Computed values

The V_In-Sn_In complex in c-indium oxide (first In site 6-coordinate by O, mean 2.18 Å, second In site 6-coordinate by O, mean 2.19 Å, spin-only moments 2 μB (charge +2) and 1 μB (charge +1)) was studied in hybrid DFT (HSE06) (remark: such values missed their lab check), where its Franck–Condon energy E_FC in final charge state +2, from the ground-state geometry of initial charge state +1 equals 0.84 eV, its dimensionless Huang–Rhys coupling constant S for the defect relaxing in charge state +2 from its charge +1 geometry equals 26, its effective phonon energy ħΩ in charge state +2, along the +2/+1 configuration coordinate equals 27 meV, its Franck–Condon energy E_FC in final charge state +1, from the ground-state geometry of initial charge state +2 equals 1.09 eV, its dimensionless Huang–Rhys coupling constant S for the defect relaxing in charge state +1 from its charge +2 geometry equals 31 and its effective phonon energy ħΩ in charge state +1, along the +2/+1 configuration coordinate equals 31 meV. Within DFT (r2SCAN), an O atom (bonded to 2 Ga and 1 Zn; 3.50 Å from the defect) at interstitial H (charge +1; as a hydroxyl; nearest metals Ga at 2.3 Å, Zn at 2.3 Å, Ga at 2.4 Å, Ga at 2.5 Å and In at 2.8 Å) in amorphous In-Ga-Zn-O (In:Ga:Zn = 1:4:1) (remark: such values missed their lab check; a learned potential made the glass) is found to have a ¹⁷O quadrupolar coupling constant C_Q of 5.07 MHz and an asymmetry parameter of the nuclear quadrupole interaction of 0.50. Within PBEsol on r²SCAN geometries, Au_Rh in orthorhombic rhodium silicide [Pnma] (Δμ_i ≤ 0 and vacancy E_f ≥ 0 as the only bounds on the rich limits, no limits from other compounds) (remark: not checked against measurements) is found to have a dissolution energy of Au from bulk Au (Rh-rich) of 1.71 eV and a dissolution energy of Au from bulk Au (Si-rich) of -0.06 eV. Within r²SCAN+rVV10, a single aluminum atom on the (110) face of vanadium (remark: this method missed its lab check on barriers; the slab's magnetism may be an artefact) is found to have an adatom migration barrier for hopping in the most favourable direction of 0.109 eV.